RPBE//r2SCAN+rVV10 predicts that the reaction Sn* + GeCl4(g) → [1 Ge in Sn's place]* + SnCl4(g) at a top Sn atom (originally bonded to 5 O) on (110)-oriented rutile SnO₂ with a bare surface (1.29 nm² cell) (remark: not checked against measurements; sensitive to the slab's thickness) has a reaction energy of the conversion of -0.16 eV.